Calculated properties

1. zinc-blende CdSe in F-43m: the study of doping limits (r²SCAN+rVV10, against HSE06's band edges) p-type doping limit above the valence-band top -0.19 eV, n-type doping limit below the conduction-band bottom -0.88 eV, lower doping limit -0.88 eV
2. As4In2SnZn in I-42m: the study of doping limits (r²SCAN, against HSE06's band edges) p-type doping limit above the valence-band top 0.07 eV, n-type doping limit below the conduction-band bottom -0.43 eV
3. chalcopyrite CuGaTe2: the study of doping limits (r²SCAN, against HSE06's band edges) p-type doping limit above the valence-band top -0.38 eV, n-type doping limit below the conduction-band bottom 0.61 eV
4. Bi6O8S in R-3: the study of doping limits (r²SCAN, against HSE06's band edges) p-type doping limit above the valence-band top 1.67 eV
5. Li2O9W2Zn2 in P-3c1: the study of doping limits (r²SCAN, against HSE06's band edges) p-type doping limit above the valence-band top 2.17 eV
6. Ga4SnSb2Te in I-4: the study of doping limits (r²SCAN+rVV10, against HSE06's band edges) p-type doping limit above the valence-band top 0.10 eV, n-type doping limit below the conduction-band bottom 0.487 eV
7. full-Heusler AuBiSr2: the study of doping limits (r²SCAN, against HSE06's band edges) p-type doping limit above the valence-band top 0.09 eV
8. Ca5CdO6 in C2/m: the study of doping limits (r²SCAN, against HSE06's band edges) p-type doping limit above the valence-band top 0.22 eV, n-type doping limit below the conduction-band bottom 1.07 eV
9. AgAlS4Sn in P4_122: the study of doping limits (r²SCAN, against HSE06's band edges) p-type doping limit above the valence-band top 0.79 eV, n-type doping limit below the conduction-band bottom -0.02 eV
10. Cd4S3Te in I-42m: the study of doping limits (r²SCAN+rVV10, against HSE06's band edges) p-type doping limit above the valence-band top 0.04 eV, n-type doping limit below the conduction-band bottom -0.72 eV, lower doping limit -0.72 eV
11. inverse perovskite GeOSr3 in Pnma: the study of doping limits (r²SCAN+rVV10, against HSE06's band edges) p-type doping limit above the valence-band top -0.80 eV
12. hexagonal La2O3 in P-3m1: the study of doping limits (r²SCAN, against HSE06's band edges) p-type doping limit above the valence-band top 1.20 eV